Simulation summary

[r2SCAN] V2Fe2BiSb in P-4m2: crystallographic density Dx = 9.166 g/cm³, mean nearest-neighbour (NN) spacing = 2.513 Å, mean separation ⟨d⟩ between antimony and its 4 closest neighbors = 2.498 Å, mean separation ⟨d⟩ between bismuth and its 4 closest neighbors = 2.543 Å
[r2SCAN] hexagonal MoN2Ti in P63/mmc, (11-20)-oriented surface, 7.2 Å thin film: vacuum work function = 3.65 eV